First-principles data

We ran PBEsol on the (110) facet of HfTiNbSn intermetallic (P4mm, No. 99) (12.3 Å thick) and found that its near-Fermi-level density of states (DOS, window half-width ≈ 0.2 eV) is 0.998 states/eV per atom. We ran PBEsol on the (010) facet of NiCuAl intermetallic (Cmcm, No. 63) (5.9 Å thick) (remark: doubtful) and found that its near-Fermi-level density of states (DOS, window half-width ≈ 0.2 eV) is 0.520 states/eV per atom. We ran PBEsol on a (001) surface slab of ZrTa8Nb2 intermetallic (thickness ≈ 7 Å, indices referred to the ordered cell, Hf substituted for the outermost Ta) and found that its near-Fermi-level density of states (DOS, window half-width ≈ 0.2 eV) is 1.231 states/eV per atom. When the (10-11) facet of Pd2Ni2Zn3 intermetallic (R-3m, No. 166) (3.5 Å thick) is calculated with r²SCAN+rVV10, the near-Fermi-level density of states (DOS, window half-width ≈ 0.2 eV) is 0.492 states/eV per atom. We ran HSE06 on the (100) facet of scandium hafnium germanide (Sc2HfGe2) (P4/mbm, No. 127) (3.6 Å thick) and found that its near-Fermi-level density of states (DOS, window half-width ≈ 0.2 eV) is 0.772 states/eV per atom. When the (001) facet of Ti2Pd5 intermetallic (C2/c, No. 15) (10.6 Å thick) is calculated with r²SCAN-L, the near-Fermi-level density of states (DOS, window half-width ≈ 0.2 eV) is 0.719 states/eV per atom. When the (100) facet of MgPd8 intermetallic (I4/mmm, No. 139) (16.5 Å thick) is calculated with vdW-DF3-opt1, the near-Fermi-level density of states (DOS, window half-width ≈ 0.2 eV) is 1.359 states/eV per atom. We ran SOGGA on the (100) surface of LaNiRuGe2 (I-4m2) (10.2 Å film) and found that its near-Fermi-level density of states (DOS, window half-width ≈ 0.2 eV) is 0.479 states/eV per atom.